First-principles data

[r2SCAN+rVV10] clean Si(001)-2×1, band of the rock of SiH2 bonded to C and Si (mixed with the motion of the slab's own bonds; one mode per cell) at the reacting site after the step SiH3CH3(g) → SiH2CH3* + H* (at the two atoms of one dimer (bare Si and bare Si)), 2.4 nm² cell (remark: the product may have lower forms): portion of the band attributable to the stated motion = 55 %
[r2SCAN+rVV10] hydroxylated α-Al2O3(0001), with 15.3 bridging OH per nm², band of the antisymmetric Mo-F stretch of F bonded to Mo (mixed with the Mo-O stretch of OH bonded to Mo; bend of OH bonded to two Al; the higher in wavenumber of 2 such; one mode per cell) at the reacting site after the step O-MoF5* + H2O → O-MoF4(OH)* + HF (earlier: MoF6 binds at O-H and loses F as HF), 1.4 nm² cell (remark: the product may have lower forms; less sure, as it couples to atoms that were held): portion of the band attributable to the stated motion = 50 %
[r2SCAN+rVV10] hydroxylated monoclinic HfO2(-111) slab carrying 2.3 bridging and 2.3 terminal OH groups per square nanometer, band of the Zn-O stretch of O bonded to two Hf and Zn (mixed with the motion of the slab's own bonds; 2 modes per cell) at the reacting site after the step O-H* + ZnEt2 → O-ZnEt* + C2H6, 1.3 nm² supercell (remark: the product may have lower forms; less sure, as it couples to atoms that were held): portion of the band attributable to the stated motion = 18 %
[r2SCAN+rVV10] β-Si3N4(0001) with 6.0 NH2 and 6.0 NH per nm², band of the scissor of NH2 bonded to Hf and Si (mixed with the scissor of NH2 bonded to Hf; 4 modes per cell) at the reacting site after the step N-HfCl3* + NH3 → N-HfCl2(NH2)* + HCl (earlier: HfCl4 binds at N-H and loses Cl as HCl), 1.5 nm² cell (remark: the product may have lower forms): portion of the band attributable to the stated motion = 73 %
[r2SCAN+rVV10] hydroxylated α-cristobalite SiO2(101) (single silanols, 4.9 OH/nm²), band of the bend of OH bonded to Si (mixed with the motion of the slab's own bonds; Si-O stretch of OH bonded to Si; 2 modes per cell) at the reacting site before the step O-H* + Hf(MeCp)2Me(OMe) → O-Hf(MeCp)2(OMe)* + CH4, 1.6 nm² supercell: portion of the band attributable to the stated motion = 54 %
[r2SCAN+rVV10] otherwise H-passivated (110) surface of Ge, band of the rock of SiH3 bonded to Si (2 modes per cell) at the reacting site after the step Si2H6(g) → Si2H5* + H* (at two bonded surface atoms (bare Ge and bare Ge)), 1.4 nm² supercell (remark: the product may have lower forms): portion of the band attributable to the stated motion = 66 %